First-principles data

Compound	Space group	System	Theory	Remark	Surface formation energy [J/m^2]
(100)-oriented AuTaHf surface	P4/nmm, No. 129	5.1 Å film	mBEEF	doubtful: it includes the strain energy of another functional's geometry	2.1
(010)-oriented CuNiRu surface	Imm2, No. 44	5.4 Å film	MACE-MPA-0 (machine-learned potential)	-	2.0
(100)-oriented SnNb5 surface	Cmmm, No. 65	9.2 Å film	AM05	doubtful: it includes the strain energy of another functional's geometry	2.2
(11-20)-oriented NaRb2As surface	P6_3/mmc, No. 194	10.8 Å film	MACE-MPA-0 (machine-learned potential)	-	0.2
ScS	P63/mmc	(11-20) surface, 3.6 Å film	GGA-PBEsol	-	1.0
V2Ru2Ga	Cmcm	(110) surface, 11.9 Å film	r2SCAN meta-GGA	-	2.9
MgHfO3	R-3	(10-11) surface, 17.5 Å film	SevenNet-l3i5 (machine-learned potential)	-	1.4
Mn3Au4	I4/mmm	(110) surface, 4.7 Å film	GAM	not the ground state; doubtful: it includes the strain energy of another functional's geometry	0.6